First-principles data

At the transition-state theory on rev-vdW-DF2//r2SCAN+rVV10 (no better than guessing on published processes) level, the initial uptake of tricarbonyl(2,3-dimethylbutadiene)ruthenium after the inhibitor acetic acid (100 Pa; a layer with a one-molecule gap in each cell wherever it stays) on clean (100) face of TiN versus amorphous Si$_3$N$_4$ carrying 4.3 NH$_2$ and 4.3 NH groups per square nanometer (gas-phase precursor at a pressure of 10 Pa) (remark: this method missed its lab check on sticking probabilities; first steps on ideal surfaces, not a film's selectivity; one patch of a glass that a learned potential made; the limits are for a further step that takes 1 s or no time; the slab has a lower form; this approach missed its lab check on selectivity; uptake on Si3N4 is rough; uptake on TiN(100) may be too low) shows a lower limit of lg(r_TiN(100)/r_Si$_3$N$_4$) at 150 °C of -4.0, a lower limit of lg(r_TiN(100)/r_Si$_3$N$_4$) at 250 °C of -5.7, a lower limit of lg(r_TiN(100)/r_Si$_3$N$_4$) at 350 °C of -6.5, an upper bound of the log10 uptake-rate ratio of TiN(100) to Si$_3$N$_4$ at 150 °C of 8.9, an upper bound of the log10 uptake-rate ratio of TiN(100) to Si$_3$N$_4$ at 250 °C of 7.3 and an upper bound of the log10 uptake-rate ratio of TiN(100) to Si$_3$N$_4$ at 350 °C of 6.4.